Simulation summary

Within optB88-vdW//r²SCAN+rVV10, the reaction Hf(MeCp)2Me(OMe) → Hf(MeCp)2(OMe)* + Me* (Hf(MeCp)2Me(OMe) = methoxo(methyl)bis(methylcyclopentadienyl)hafnium) at a full inhibitor layer of (dimethylamino)trimethylsilane (bound by SiMe3(NMe2) → SiC5H14N* + ½ H2; 1.9 per nm²) on pristine Ru(0001) (surface cell area 1.57 nm²) (remark: not checked against measurements; a product has no bond to the surface, and might desorb; the inhibitors move aside, over an unknown barrier) is found to have a reaction energy before product desorption, relative to the separated reactants of 0.14 eV.
Within RPBE//r²SCAN+rVV10, the etch step *MoOCl3 + *Cl → MoOCl4(g) (the Mo is an adatom, and takes Cl from the terrace) on Mo(110) with a terrace Cl density of 5.4 per nm² (1.12 nm² supercell) (remark: not checked against measurements) is found to have a ΔE to the separated products of 2.96 eV, a reaction energy with the adsorbed products as the final state of 0.69 eV, an energy to desorb the gaseous product of 2.27 eV, a ΔE_rxn with the product adsorbed in its lowest-energy form found of 0.06 eV and a desorption energy of the gaseous product from its lowest adsorbed form found of 2.90 eV.